DFT results

CuAgRuTa (Pmmm) | r2SCAN | ΔHf 0.13 eV atom⁻¹
NbV2Mn3Al6 (Imm2) | PBEsol | atomic volume 13.1 Å^3/atom
AuLaOS (Cmme) | MACE-MPA-0 (machine-learned potential) | atomic volume 19.3 Å^3/atom
Ag₄S₃ (I4₁/amd) | PBEsol (remark: without LO-TO splitting) | highest phonon wavenumber at q = 0 (without LO–TO splitting) 367 cm⁻¹